Simulation summary

Crystal	Space group	Case	Method	Calculated band gap [eV]
CsAuZnSe₂	#67	+3.38% shear strain between [001] and [100]	HSE12	3.05
GaB₂NAs₂	#156	-	HSEsol	0.77